Simulation summary

C49-TiSi₂, +2% biaxial strain in the (100) plane
functional: DFT-r2SCAN
maximum first-shell Ti–neighbour separation r_max: 2.821 Å
out-of-plane strain normal to (100): -1.109 %